DFT results

## Sb4SiSe4S4 [Imm2]
TPSSh results
remark: doubtful: it includes the strain energy of another functional's geometry
mixing energy relative to Sb4SiSe8 and Sb4SiS8 in the F-43m structure: 3.923 meV atom⁻¹